Calculated properties

Within HSE06 hybrid DFT, a (010) slab of RbSiH3 (#11) (film 13.4 angstroms in thickness) is found to have a surface energy of 0.12 J/m².
A (010) slab of TlHgCl3 (#62) (film 4.3 angstroms in thickness) was studied in DFT (PBEsol), where its surface energy equals 0.10 J/m².
A (101) slab of Hf5AlPb2 (#140) (film 12.3 angstroms in thickness) was studied in optB88-vdW (remark: doubtful: it includes the strain energy of another functional's geometry), where its surface energy equals 1.57 J/m².
Within r2SCAN meta-GGA, a (11-20) slab of SrCuO6I (#149) (film 10.3 angstroms in thickness) is found to have a surface energy of 1.20 J/m².